First-principles data

Crystal & Symmetry & Theory & Result \\
\hline
Ba$_2$Ga$_2$Ge$_2$As & C2/m & DFT (r2SCAN) & ε$_2$^inter(3 eV) 14; ε$_2$^inter(5 eV) 7.3 \\
MnNi4Sn & C2/m & DFT (r2SCAN) & mean atoms-in-molecules (AIM) charge on Mn 0.65 e; mean atoms-in-molecules (AIM) charge on Ni -0.25 e; mean atoms-in-molecules (AIM) charge on Sn 0.36 e \\
Zr$_2$Ti$_2$In & I4/mmm & DFT (r2SCAN) & modulus of rigidity (G) 44.3 GPa; elastic modulus 116 GPa; Poisson coefficient 0.31; calculated density 6.37 g/cm³; K 102 GPa; elastic anisotropy index Aᵁ 0.94 \\
GdFeSi & P4/nmm & DFT (r2SCAN) & small-sphere absorption in water over the 400–700 nm range 17 μm²/μm³; small-sphere absorption in water over the 700–1350 nm range 5.9 μm²/μm³ \\
NaBe$_2$InF$_8$ & C2/m & r2SCAN shifted to the HSE06 gap & long-wavelength index of refraction 1.37; high-frequency relative permittivity 1.87; real part of the complex refractive index at 589 nm 1.37; long-wavelength birefringence 0.011; birefringence at a wavelength of 589 nm 0.011; V$_d$ 100 \\
WOI$_3$ & P4$_2$/mnm & r2SCAN+U+rVV10 & modulus of rigidity (G) 19.5 GPa; elastic modulus 48.0 GPa; Poisson coefficient 0.23; calculated density 6.32 g/cm³; K 17.5 GPa; elastic anisotropy index Aᵁ 8.0 \\
C13H7CdNO5 & P-1 & r2SCAN+rVV10 & in-plane m$_e$* 6.0 m₀; DOS effective mass m$_d$* of the conduction band 5.3 m₀; CB effective density of states at 300 K 3.1e+20 per cm³; CB1–CB2 separation 0.02 eV; effective mass of holes 11 m₀; hole effective mass parallel to the layers 8.9 m₀ \\
K$_2$Tl$_2$CrCl$_6$ & C2/m & hybrid DFT (HSE06) & calculated E$_g$ 3.14 eV \\